Calculated properties

| formula | space group | case | theory | remark | result |
|---|---|---|---|---|---|
| In4NAs2P | P3m1, #156 | - | BEEF-vdW | - | volume 25.7 Å³/atom |
| AlSnO3 | P-31m, #162 | - | MS-B86bl | - | volume 14.2 Å³/atom |
| Y2NiN2 | I4/mmm, #139 | - | AM05 | - | density of states within about 0.2 eV of the Fermi level 0.252 states/eV per atom |
| Ba2PtCu | Amm2, #38 | - | DFT (PBEsol) | - | density of states within about 0.2 eV of the Fermi level 0.677 states/eV per atom; mean Fermi velocity 4.093 10⁵ m/s; shear modulus (Hill average) 15.15 GPa; Young's modulus (Hill average) 39.35 GPa; Drude plasma energy (mean over directions) 3.715 eV; resistivity times mean free path, ρλ (mean over directions) 17.79 10⁻¹⁶ Ω m² |
| SnZn4Se4Te | R3m, #160 | - | r²SCAN+rVV10 | - | energy of formation -0.48 eV/atom |
| Fr5CuO2Te | P4/mmm | -3% biaxial strain in the (110) plane, other dimensions held | r2SCAN meta-GGA | - | energy relative to the unstrained cell 11.07 meV/atom; mean in-plane stress, positive in tension -1.603 GPa |
| Zr3Ti3Sn2P | P-62m, #189 | - | r2SCAN meta-GGA | - | energy of formation -0.83 eV/atom |
| SrZrSeO6 | P312, #149 | on the lattice of SrZrTeO6 | r2SCAN meta-GGA | - | static permittivity 14.0 |
| ScIrAg6 | Fm-3m, #225 | - | DFT (PBEsol) | - | bulk modulus 136 GPa |
| Cs2HfBr5I | I4mm | +2% uniaxial strain along [110] | r²SCAN+D3(BJ) | - | calculated band gap 3.07 eV |
| Ca4PbTe5 | I4/mmm, #139 | - | PET-OMAD-S (machine-learned potential) | - | volume 31.7 Å³/atom |
| SrTa2S6 | P-31m, #162 | - | DFT (PBEsol) | - | energy of formation -1.20 eV/atom |
| In2GeS | I-42d, #122 | - | DFT-LDA | - | energy of formation -0.26 eV/atom |
| Fe2RuIn3 | P4/mmm, #123 | - | PBEsol+DMFT | - | largest lasting moment of a d shell in the paramagnet 1.747 μB; largest instantaneous moment of a d shell 2.264 μB; mass enhancement of the quasiparticles 3.827 |
| MgLaScCd | F-43m, #216 | +2% uniaxial strain along [100], other dimensions held | r2SCAN meta-GGA | without LO-TO splitting | top optical phonon 213 cm-1 |
| SrZnGa4 | P6/mmm, #191 | - | r2SCAN meta-GGA | - | density of states within about 0.2 eV of the Fermi level 0.401 states/eV per atom; Drude plasma energy (mean over directions) 6.768 eV; Drude plasma energy (in the basal plane) 7.717 eV; Drude plasma energy (along c) 4.276 eV; resistivity times mean free path, ρλ (mean over directions) 11.25 10⁻¹⁶ Ω m²; resistivity times mean free path, ρλ (in the basal plane) 9.152 10⁻¹⁶ Ω m² |